Formula & Case & Method & Remark & Stable charge across the gap of amorphous InGaZn4O7 [e] \\
\hline
interstitial zinc near the interface between amorphous HfO2 and the underlying amorphous InGaZn4O7 & 3.9 Å into the amorphous InGaZn4O7 from interface 2, bonded to 4 O at charge +2 & r2SCAN & one site in one model; shallow levels aren't counted; the defect moves or rebonds away from this site & 2 \\